According to DFT-HSE06, the neutral point defect v_I (3-fold site) in BeRbI₃ (C2/m) (30-atom supercell) has a computed widest gap near the Fermi level of 2.123 eV, a computed gap between filled and empty levels of 2.123 eV, a net spin moment of the cell of 1 μB and a largest spin moment on one atom of 0.213 μB.
According to DFT-PBEsol, NiZrHf₂(110) surface (P4/mmm) (slab thickness = 8.9 Å) has a density of states within about 0.2 eV of the Fermi level of 1.030 states/eV per atom.
According to PET-OMat-S+D3(BJ) (machine-learned potential), Zn₄Cd₂Mg₂Te₃Se₅ (Pm) has a volume of 27.1 Å³/atom.
At the GAM level, the point defect As_Ge in Ga₃PtMg₃Ge₂ (P-62m) (x_As = 25%) shows a density of states within about 0.4 eV of the Fermi level of 0.324 states/eV per atom.
At the TASK level, P substituting for S (site 5 of 7) in TaW3S7Se (Pm) (1 in 28) shows a density of states within about 0.4 eV of the Fermi level of 0.223 states/eV per atom.
At the DFT-r2SCAN level, the point defect Bi_Te in In₃AgSb₂Te₂ (P-4m2) (x_Bi = 25%) shows a lattice constant a of 4.588 Å, a lattice constant c of 13.23 Å, a mean distance from the doped site to its 4 nearest neighbours of 2.880 Å and a change in volume per atom of 0.342 %.
At the DFT-r2SCAN level, Ag(311) surface (Fm-3m) (slab thickness = 9.8 Å) shows a surface energy of 1.05 J/m2. As measured, Ag (Fm-3m) has a mean surface energy of 1.1 J/m².
At the DFT-r2SCAN level, the point defect Au_Mg in chalcopyrite MgSiAs₂ (sublattice concentration 1/16) shows a lattice constant a of 5.920 Å, a lattice constant c of 10.65 Å, a mean distance from the doped site to its 4 nearest neighbours of 2.563 Å and a change in volume per atom of -0.283 %.
According to DFT (LDA), Sn₅Se₅S(100) surface (C2/m) (slab thickness = 18.3 Å) has a work function of 5.25 eV.
At the DFT-r2SCAN level, the neutral point defect Fᵢ in CdMg₃CsAs₃ (Pmm2) (32-atom supercell) shows a largest shift of a host atom of 0.238 Å.
At the PET-MAD-S 1.6 (machine-learned potential) level, Li2TeF6 (P-31m) shows a bulk modulus of 59 GPa.
At the DFT-r2SCAN level, La₂H₅(110) surface (I4₁/amd) (slab thickness = 3.9 Å) (remark: doubtful: it includes the strain energy of another functional's geometry) shows a surface energy of 0.82 J/m2.
According to OFR2, the point defect Hf_Al in B8 AlAs (sublattice concentration 1/18) (remark: doubtful: it includes the strain energy of another functional's geometry) has a substitution energy of -1.37 eV.
According to MACE-MPA-0 (machine-learned potential), Li substituting for Cu in CaLaCuTe3 (Cmcm) (1 in 6) has a substitution energy of -1.28 eV.
According to r2SCAN+SOC, the point defect Hg_Au in Ag₃Au (I4/mmm) (sublattice concentration 1/8) has a density of states within about 0.4 eV of the Fermi level of 0.261 states/eV per atom.
At the r2SCAN+D3(BJ)-ATM level, LuLiTe₂(11-20) surface (P-3m1) (slab thickness = 4.2 Å) shows an electron affinity of 3.83 eV.
According to DFT-PBEsol, Nb₂TiGe₂ (P4/mbm) has a density of states within about 0.2 eV of the Fermi level of 0.346 states/eV per atom.
According to rev-vdW-DF2, the neutral point defect v_W (site 2 of 2) in SnW₂NbS₈ (P3m1) (relative to the pure elements, supercell of 36 atoms) (remark: doubtful: it includes the strain energy of another functional's geometry) has a formation energy of 5.10 eV.
At the r2SCAN+rVV10 level, V substituting for Pt in Zr2SnPtS8 (P-3m1) (1 in 4) shows a substitution energy of -0.69 eV.
According to DFT-PBEsol, the point defect P_N in CuNO₃ (R-3c) (sublattice concentration 1/8) has a substitution energy of -4.57 eV.
At the DFT-r2SCAN level, Al₂AuSc₃(110) surface (P4/mmm) (slab thickness = 4.8 Å) shows a surface energy of 1.36 J/m2.
At the DFT-PBEsol level, SnGaHf₄N₂ (P-6m2) shows a formation energy of -1.18 eV/atom.
According to DFT-HSE06, a (110)-oriented film of InPd₂Zr (~9 Å thick) has a computed band gap of 0.00 eV.
At the DFT-r2SCAN level, the point defect Zn_Co (next to 8 Co and 4 Rh) in Co₅Rh₄ (I4/mmm) (sublattice concentration 1/15) shows a substitution energy of -0.20 eV.
At the DFT-PBEsol level, Mn₃CrV₄(110) surface (P4/mmm) (slab thickness = 6.0 Å) (remark: doubtful) shows a work function of 4.86 eV.
At the DFT-r2SCAN level, Ag₃SiTe₄(010) surface (Pmn2₁) (slab thickness = 7.6 Å) shows a mean distance to the nearest neighbour of 2.613 Å, a distance between the film's outermost nuclei of 5.730 Å and a shortest distance between two atoms of 2.529 Å.
At the TM level, Zr₂YN₃(001) surface (I4/mmm) (slab thickness = 13.9 Å) (remark: doubtful: it includes the strain energy of another functional's geometry) shows a surface energy of 1.84 J/m2.
According to DFT-PBEsol, the neutral point defect v_Sr in Ga₄Rh₂IrSr (R-3m) (relative to the pure elements, supercell of 32 atoms) has a formation energy of 3.08 eV.
According to WC, a neutral C interstitial in Pt9CuIn2 (P4/mmm) (24-atom cell) has a density of states within about 0.4 eV of the Fermi level of 0.716 states/eV per atom.
According to r2SCAN+D3(BJ)-ATM+SOC, Sr substituting for La in La2BiS (R-3m) (1 in 14) (remark: doubtful: it includes the strain energy of another functional's geometry) has a substitution energy of 0.25 eV.
At the DFT-HSE06 level, CoCrB (Fmmm) shows a net magnetic moment of 0.67 μB/atom.
According to DFT-r2SCAN, the (11-20) surface of Pt4Cu3Al3 (P3m1) (8.3 Å film) has a surface energy of 1.46 J/m2.